{"formula": "H-capped silicon (100)-(2×1) surface, one H on each atom of the dimers", "case": "reaction Si-H* + SiMe3(NMe2) → Si-NMe2* + SiHMe3 (SiMe3(NMe2) = (dimethylamino)trimethylsilane), 1.18 nm² supercell", "xc": "rev-vdW-DF2//r2SCAN+rVV10", "remark": "r2SCAN+rVV10 missed its lab check on barriers", "energy barrier with respect to the adsorbed state [eV]": 1.34, "transition-state energy relative to the separated reactants [eV]": 0.89}
{"formula": "amorphous SiO2 with 4.1 OH per nm²", "case": "reaction C4H12NOSi* + H* → C4H13NOSi at a full inhibitor layer of bis(dimethylamino)dimethylsilane (bound by SiMe2(NMe2)2 + H* → SiC4H12N* + C2H7N; 2.1 per nm²), 1.45 nm² cell", "xc": "r2SCAN+rVV10", "remark": "this method missed its lab check on layers' densities and losses; a lower path may exist; one patch of a glass that a learned potential made; the products lie above the transition state; the slab has a lower form", "energy barrier to reaction [eV]": 1.70}